DFT results

crystal	space group	system	functional	remark	result
orthorhombic SnCdGe$_2$O$_7$	Imma	Ag replacing Cd (Ag$_\text{Cd}$), on 1 of 4 sublattice sites	HSE06	-	lattice constant a 6.618 Å; lattice constant b 7.076 Å; lattice constant c 9.873 Å; change in volume per atom -0.001 %
trigonal SnGe$_2$Se$_2$Te	P3m1	Ga replacing Ge (Ga$_\text{Ge}$) (site 2 of 4), on 1 of 12 sublattice sites	HSE06	doubtful: it includes the strain energy of another functional's geometry	substitution energy -0.05 eV
rhombohedral AuPdPt$_2$Mg$_4$	R$\bar{3}$m	Ag replacing Pt (Ag$_\text{Pt}$), on 1 of 8 sublattice sites	rev-vdW-DF2	doubtful: it includes the strain energy of another functional's geometry	substitution energy 1.12 eV
tetragonal SnCuTi$_2$	P4/mmm	neutral Ti on the Sn site (Ti$_\text{Sn}$), 32-atom cell, chemical potentials of the pure elements	MACE-MPA-0 (machine-learned potential)	-	defect formation energy 1.24 eV
Cd2Ta2O7	Fd-3m	-	r2SCAN	-	energy of formation -2.52 eV/atom
hexagonal Cu$_6$AuMn	P$\bar{6}$m2	neutral missing Cu atom (v$_\text{Cu}$) (site 1 of 2), 24-atom cell, chemical potentials of the pure elements	HSE06	not the ground state; doubtful: it includes the strain energy of another functional's geometry	defect formation energy 0.80 eV
monoclinic Ni$_4$Ti$_3$Ge$_2$Si$_2$	C2/m	Pd replacing Ni (Pd$_\text{Ni}$), on 1 of 12 sublattice sites	PBEsol	-	substitution energy 0.32 eV
cubic Zn$_2$NiCo	Fm$\bar{3}$m	Pd replacing Ni (Pd$_\text{Ni}$), on 1 of 8 sublattice sites	PBEsol	-	substitution energy -0.31 eV
VRuCoPt	Pmmm	neutral Pt-on-V antisite, 32-atom cell	r²SCAN+SOC	-	density of states within about 0.4 eV of the Fermi level 0.867 states/eV per atom
monoclinic MoBa$_3$O$_6$	C2/m	-	r2SCAN	-	hole mass (harmonic mean over directions) 1.863 m_e
tetragonal Rb$_2$PoCl$_6$	I4/m	(101) face, 6.0 Å slab	BEEF-vdW	-	ionization energy 7.14 eV
tetragonal Rh$_4$MgGe$_6$	I$\bar{4}$2m	(001) face, 4.5 Å slab	HSE06	doubtful	work function 4.99 eV
tetragonal Fe$_8$Ir	I4/mmm	-	r2SCAN	doubtful: it relaxed to a cell whose proportions differ from the given one's by over 8%	density of states within about 0.4 eV of the Fermi level 0.682 states/eV per atom; spin polarisation near the Fermi level -51.54 %; largest spin moment on one atom 2.940 μB
monoclinic PtTeSe$_4$	C2/m	-	N12	-	density of states within about 0.4 eV of the Fermi level 0.387 states/eV per atom
rhombohedral RhNiF$_6$	R$\bar{3}$	(10$\bar{1}$0) face, 4.3 Å slab	HSE12s	-	net moment 0.38 μB/atom
monoclinic Sc$_5$Y$_2$N$_7$	C2/m	(100) face, 10.2 Å slab	PET-MAD-S 1.6 (machine-learned potential)	-	surface energy 1.50 J/m2